We ran PBEsol on HSE06 geometries on a regular C-C bond with added 2 H (charge +2; 0.1 Å into the 4H-SiC from the interface at the Si face (0001) of 4H-SiC; nearest its centre are C at 1.2 Å, H at 1.8 Å and Si at 1.8 Å) in a stack of SiO2 on the polar planes of SiC (4H polytype, model 4) (remark: atoms' shifts narrowly missed their lab check; one small model of the interface; a bond of the stack has broken; the named bond stays whole, and another breaks) and found that its initial-state C 1s binding energy shift due to the defect, for a single atom 3.0 Å from the defect centre is 0.69 eV, its initial-state Si 2p binding energy shift due to the defect, for a single atom 3.1 Å from the defect centre is 0.77 eV, its initial-state C 1s binding energy shift due to the defect, for a single atom 3.2 Å from the defect centre is 0.75 eV, its initial-state O 1s binding energy shift due to the defect, for a single atom 3.6 Å from the defect centre is 3.64 eV, its initial-state Si 2p binding energy shift due to the defect, for a single atom 3.7 Å from the defect centre is 1.44 eV and its initial-state Si 2p binding energy shift due to the defect, for a single atom 4.3 Å from the defect centre is 0.57 eV.